Calculated properties

When Y diffusing by the vacancy mechanism in TaSi2 (P6222) (replacing tantalum, with a tantalum-site vacancy as its partner) is calculated with r2SCAN meta-GGA (remark: this method missed its lab check; an upper bound), the Ea for diffusion at constant cv is 5.64 eV.